Calculated properties

Ga₂Ir₂Y (No. 129) was studied in r²SCAN, where its unscreened Drude plasma energy equals 4.29 eV, its smallest principal Drude plasma energy ħω_p equals 3.42 eV, its lowest plasmon energy equals 14.68 eV, its LSPR quality factor −ε′/ε″ (λ = 633 nm) equals 0.01, its solar-weighted absorptance of an optically thick sample equals 42 % and its VLT (10 nm film) equals 22 %.